Simulation summary

niobia (Nb2O5) (space group I4/mmm)
functional: PBE
remark: doubtful
lattice constant c: 9.648 Å